Calculated properties

HSE06 gives the aluminum-lithium pair ($\mathrm{Al_{Si}}$–$\mathrm{Li_{i}}$) in low quartz (SiO$_2$) a pairing energy for $\mathrm{Al_{Si}}^{0}$ + $\mathrm{Li_{i}}^{+}$ ⇌ ($\mathrm{Al_{Si}}$-$\mathrm{Li_{i}}$)$^{+}$ (positive if bound) of 0.31 eV and a pairing energy for $\mathrm{Al_{Si}}^{-}$ + $\mathrm{Li_{i}}^{+}$ ⇌ ($\mathrm{Al_{Si}}$-$\mathrm{Li_{i}}$)$^{0}$ (positive if bound) of 1.36 eV. HSE06 gives the (102) surface of NiSi3P4 (I-42m) (ending in NiSi3P4 over NiSi3P4, from the bulk band edges) a conduction band minimum below the vacuum level of 4.62 eV.